{"compound": "SnSi3", "space_group": "P-4m2", "method": "DFT (LDA)", "computed largest energy gap near the Fermi level [eV]": 0.234, "computed highest occupied to lowest unoccupied eigenvalue gap [eV]": 0.234}